Within HSE06 hybrid DFT, a Mo dopant on a Hf site (Mo_Hf) in monoclinic HfO2 [P21/c] (charge -3, spin 1/2, about C1 symmetry, nucleus: Hf with 7 O at 1.99 to 2.41 Å and 1 Mo at 2.74 Å, 2.74 Å from the atom with the most spin) (remark: hardly checked against measurements for such a metal; this charge is never the stable one; the isotropic part lacks core polarization) is found to have a principal ¹⁷⁷Hf hyperfine value (smallest in size) of -19.1 MHz, a principal ¹⁷⁷Hf hyperfine value (middle in size) of -19.8 MHz and a principal ¹⁷⁷Hf hyperfine value (largest in size) of -21.8 MHz.